First-principles data

Calculations on cubic PdCaF6 (space group Fm-3m, #225) (+2% biaxial strain in the (111) plane) with GGA-PBEsol yield a calculated smallest direct gap of 1.989 eV.
Calculations on orthorhombic CdBeSe2 (space group Pmn2_1, #31) with r²SCAN yield a minimum optical phonon frequency ω_min at the Γ point (imaginary modes negative) of 40.13 1/cm.
With LDA, we obtain for orthorhombic AlIn4P3Sb2 (space group Imm2, #44) a formation energy of -0.18 eV per atom.
With HISS+SOC, we obtain for CsNaOsO4 (space group I-4) a calculated smallest direct gap of 3.252 eV, a G_VRH of 5.97 GPa, an E_Hill of 15.93 GPa, an elastic tensor component C11 of 31.36 GPa, an elastic tensor component C12 of 6.43 GPa and an elastic tensor component C13 of 11.30 GPa.